amorphous SiO2 with 4.1 OH per nm², reaction O-H* + Hf(NMe2)4 → O-Hf(NMe2)3* + HNMe2 (Hf(NMe2)4 = tetrakis(dimethylamido)hafnium) at a full inhibitor layer of acetic acid (bound by AcOH + OH* → C2H3O2* + H2O; 3.4 per nm²), less one molecule per cell,, 1.45 nm² cell, gas at 10 Pa by transition-state theory on r²SCAN+rVV10 (remark: not checked against measurements; from a constrained structure, not a true saddle; one patch of a glass that a learned potential made; the slab has a lower form; with estimated vibrations) -> Arrhenius activation energy for reaction from the adsorbed state (250 °C) 0.11 eV, lg(A/s⁻¹) for the forward reaction of the adsorbed reactant, T = 250 °C 13.1, lg(k/s⁻¹) for the reaction starting from the adsorbed state, 250 °C 12.0, log10 k$_r$ (reverse reaction, k$_r$ in s⁻¹) at 250 °C -1.4, log10 of the reaction probability per surface collision at 250 °C -1.6